First-principles data

Formula; Case; Method; Remark; Result
amorphous Ga-Zn-O with Ga:Zn = 5:1; "O atom (bonded to 3 Ga; 2.90 Å from the defect) at an O vacancy holding one H (charge +1; as H on metal; the missing O was bonded to 3 Ga; nearest metals Ga at 1.8 Å, Ga at 2.3 Å, Ga at 3.1 Å, Zn at 3.1 Å and Ga at 3.5 Å)"; r2SCAN meta-GGA; "not checked against measurements; a learned potential made the glass; without the cell's charged background, about 0.2 eV higher per unit of positive charge; with the core hole its sign may differ"; "initial-state contribution to the O 1s binding energy shift from the average over O atoms in the defect-free film 0.62 eV; O 1s BE shift (initial state only, same atom, defective minus pristine) 0.10 eV"
H-passivated Ge(001)-(2×1); "reaction Ge2H6(g) + H* → GeH3* + GeH4(g) (exchange with a surface group; the molecule's Ge atom gives one of its own H atoms to the leaving group, and takes the surface's) at a surface Sn atom next to Ge, surface cell area 2.56 nm²"; HSE06-D3(BJ)//r²SCAN+rVV10; "not checked against measurements; a lower path may exist"; "E_a (relative to the adsorbed state) 1.69 eV; energy of the transition state above the separated reactants 1.15 eV; overall reaction barrier, maximum energy rise from any state to a subsequent state, including product desorption 1.69 eV"